r²SCAN gives trigonal Sc2HfN3 in P-3m1 a mass per unit volume of 7.52 g cm⁻³, a formation energy ΔEcp relative to the most competing phases of 13 meV per atom, an atomisation energy per atom of 6.95 eV per atom and an electronic DOS g(EF) of 0.17 per eV per atom. r²SCAN predicts that cubic Be4B6O12Se in I-43m has a formation energy of -2.60 eV per atom. r²SCAN+rVV10 gives the (001) surface of CsGe2Cl5 in Pmn21 a γ_surf of 0.17 J m-2. r²SCAN predicts that the (211) surface of LiAgGe2Cl6 in Pa-3 has a γ_surf of 0.16 J m-2.